DFT results

r²SCAN+rVV10 run on Rb2LiGaBr6 (space group Fm-3m) finished: V/N = 28.7 A^3/atom
r²SCAN+rVV10 run on trigonal BiInSnCl6 (space group P-31c) finished: 6s-projected electron count per Bi site in the occupied bands = 2.0, occupied Bi 6s band centre relative to the VBM = -10.29 eV, 6p-projected electron count per Bi site in the occupied bands = 1.8, 5s-projected electron count per In site in the occupied bands = 1.9, occupied In 5s band centre relative to the VBM = -2.28 eV, 5p-projected electron count per In site in the occupied bands = 0.7
r2SCAN meta-GGA run on monoclinic CaAlPaO5 (space group C2/c) finished: 2p-projected electron count per O site in the occupied bands = 4.9, occupied O 2p band centre relative to the VBM = -1.82 eV
r2SCAN meta-GGA run on Y2Ni4GeP3 (space group P4mm) (remark: metallic, and in good metals electrons carry most of the heat) finished: bulk-to-shear modulus ratio = 1.77, longitudinal sound velocity vL = 6.24 km s⁻¹, shear wave velocity = 3.54 km s⁻¹, average speed of sound = 3.94 km s⁻¹, Debye temperature θD = 482 K, minimum lattice contribution to the thermal conductivity = 1.3 W/m·K
r2SCAN meta-GGA run on tetragonal Ni3IrGa4 (space group I4/mmm) finished: bulk modulus K = 187 GPa
r²SCAN+rVV10 run on monoclinic Ag3IrBr7 (space group Cm) finished: Ag 4d PDOS at EF (states/eV/Ag atom) = 0.26, Ir 5d PDOS at EF (states/eV/Ir atom) = 0.52, Br 4p PDOS at EF (states/eV/Br atom) = 0.30
r2SCAN meta-GGA run on tetragonal Zr5Zn4Ga (space group P4/mmm) finished: CIE L* = 80, a* = -2, color parameter b* = 2, CIELAB chroma C* = 3
r2SCAN meta-GGA run on hexagonal Zr3V2Ga3 (space group P6_3/mcm) finished: 4p-projected electron count per Ga site in the occupied bands = 2.5, normalized first moment of the occupied Ga 4p projected density of states about EF = -2.09 eV
r2SCAN meta-GGA run on orthorhombic Y2CoCuGe4 (space group Amm2) finished: mean Bader effective charge QB of Y = 1.71 e, mean Bader effective charge QB of Co = -0.55 e, mean Bader effective charge QB of Cu = -0.45 e, mean Bader effective charge QB of Ge = -0.60 e
r2SCAN meta-GGA run on orthorhombic Ca6Al2Sb (space group Immm) finished: reflectivity (450 nm) = 50 %, reflectivity (550 nm) = 47 %, reflectivity (633 nm) = 46 %, reflectivity (650 nm) = 47 %
r2SCAN meta-GGA run on orthorhombic Mg2Co5B4 (space group Fmmm) finished: total magnetic moment per atom = 0.07 Bohr magnetons per atom
r2SCAN meta-GGA run on tetragonal FeCo4Ga5 (space group P4/mmm) finished: V/N = 11.9 A^3/atom